MnP₂S₅SeSn, sheet by r2SCAN (remark: doubtful: it includes the strain energy of another functional's geometry) -> energy of mixing from MnP2SnS6 and MnP2SnSe6 as such sheets 0.392 meV/atom
MnP₂S₂Se₄Sn, sheet by PBE (remark: doubtful: it includes the strain energy of another functional's geometry) -> energy of mixing from MnP2SnS6 and MnP2SnSe6 as such sheets 1.040 meV/atom
MnP₂SSe₅Sn, sheet by LDA (remark: doubtful: the cell and its end members may not have kept one structure) -> energy of mixing from MnP2SnS6 and MnP2SnSe6 as such sheets 1.128 meV/atom